crystal  symmetry  system  theory  result
ordered Sn0.5Ge0.5S0.5Se0.5  R3m, #160  -  DFT-HSE06  theoretical electronic band gap 0.5 eV
ferroelectric lithium niobate  R3c, #161  uniaxially strained by +2.4% along [0001]  optPBE-vdW  energy difference ΔE with respect to the unstrained lattice 3.398 meV/atom; tension-positive uniaxial stress 4.436 GPa